Computed values

We ran SCAN on SrSc2O4 (Ama2) (remark: doubtful: it includes the strain energy of another functional's geometry) and found that its formation enthalpy is -3.47 eV per atom.

When TaMo2CN2 (P3m1) is calculated with MS2 (remark: doubtful: it includes the strain energy of another functional's geometry), the formation enthalpy is -0.50 eV per atom.

When ZnSnBi2 (I-42d) is calculated with HSE06 (remark: doubtful: it includes the strain energy of another functional's geometry), the formation enthalpy is 0.03 eV per atom.

We ran r²SCAN+D4 on C6N4 (Pm-3m) (remark: doubtful: it includes the strain energy of another functional's geometry) and found that its formation enthalpy is 0.29 eV per atom.

We ran RPA@r²SCAN on MgAl2B6 (P6/mmm) and found that its formation enthalpy is -0.14 eV per atom.

We ran PBEsol on Ta2Co2AlBi (I-42d) and found that its formation enthalpy is -0.20 eV per atom.

We ran r²SCAN+D3(BJ)-ATM on C8H18N2Se4 (C2/m) and found that its formation enthalpy is -0.09 eV per atom.

When NaGaHfTe4 (Cm) is calculated with SevenNet-0 (machine-learned potential), the formation enthalpy is -0.68 eV per atom.